Formula & Symmetry & Method & Volume [Å³/atom] \\
\hline
In4GaP3As2 & Cm & GFN1-xTB (tight binding) & 26.0 \\